Simulation summary

Formula	System	Method	ECN(Ti)	Mean bond distance of Ti to its bonded neighbours [angstrom]	ECN(Hf)	Mean bond distance of Hf to its bonded neighbours [angstrom]	ECN(O)	Mean bond distance of O to its bonded neighbours [angstrom]
antipolar orthorhombic (Pbca) HfO2 with Ti on 6.25% of the cation sites	clamped to the polar phase's (001) plane at +1% biaxial strain, in its own lowest orientation, one quasi-random Hf30Ti2O64 cell	r²SCAN+rVV10	6.3	2.048	6.8	2.138	3.4	2.129